Simulation summary

bare tungsten(110), tetrakis(dimethylamido)zirconium adsorbed on a full inhibitor layer of butanethiol (bound by BuSH → C4H9S* + ½ H2; 6.1 per nm²), 1.48 nm² cell
functional: optB88-vdW//r2SCAN+rVV10
remark: not checked against measurements
molecular adsorption energy (negative if bound): -0.68 eV

dehydrated amorphous SiO<sub>2</sub> with 1.4 free OH groups per nm² and strained, exposed Si atoms, bis(ethylbenzene)molybdenum adsorbed, 1.45 nm² cell
functional: optB88-vdW//r2SCAN+rVV10
remark: not checked against measurements; one patch of a glass that a learned potential made; the slab has a lower form
molecular adsorption energy (negative if bound): -1.37 eV

bare Ru(0001), bis(ethylcyclopentadienyl)ruthenium adsorbed on a full inhibitor layer of 1,3-diisopropylimidazol-2-ylidene (bound by IiPr → C9H15N2* + ½ H2; 1.9 per nm²), less one molecule per cell,, 1.57 nm² cell
functional: r2SCAN+rVV10
remark: not checked against measurements
molecular adsorption energy (negative if bound): -0.76 eV

amorphous HfO2 with 6.7 OH per nm², HfCl4 adsorbed on a full inhibitor layer of CF3COOH (bound by CF3COOH + OH* → C2O2F3* + H2O; 4.2 per nm²), 1.19 nm² cell
functional: HSE06-D3(BJ)//r2SCAN+rVV10
remark: not checked against measurements; one patch of a glass that a learned potential made
molecular adsorption energy (negative if bound): -0.52 eV

amorphous MoO3 with 4.1 OH per nm² (a model of molybdenum's native oxide), carrying the product of Mo(MeCp)(CO)2(NO) → Mo(MeCp)(CO)(NO)* + CO, H2 adsorbed, 1.46 nm² cell
functional: rev-vdW-DF2//r2SCAN+rVV10
remark: not checked against measurements; one patch of a glass that a learned potential made; the precursor's own reaction is doubtful
molecular adsorption energy (negative if bound): -0.08 eV

bare TaN(100), cubic phase, distorted, H2O adsorbed on a full inhibitor layer of butylphosphonic acid (bound by BuPO3H2 → PC4H10O3* + ½ H2; 5.2 per nm²), 1.54 nm² cell
functional: RPBE//r2SCAN+rVV10
remark: r2SCAN+rVV10 missed its lab check on layers' densities and losses; the ideal slab's distortion is peculiar to this cell; the reference surface relaxed to a lower form
molecular adsorption energy (negative if bound): 0.11 eV

bare molybdenum(110), MoCl5 adsorbed on a full inhibitor layer of FC6H4NH2 (bound by FC6H4NH2 → C6H5NF* + ½ H2; 2.6 per nm²), less one molecule per cell,, 1.54 nm² cell
functional: rev-vdW-DF2//r2SCAN+rVV10
remark: not checked against measurements; its electronic state is in doubt
molecular adsorption energy (negative if bound): -4.75 eV

clean TiN(100), tricarbonyl(cycloheptatriene)molybdenum adsorbed on a full inhibitor layer of ethanol (bound by EtOH → C2H5O* + ½ H2; 6.7 per nm²), less one molecule per cell,, 1.78 nm² cell
functional: optB88-vdW//r2SCAN+rVV10
remark: not checked against measurements
molecular adsorption energy (negative if bound): -0.82 eV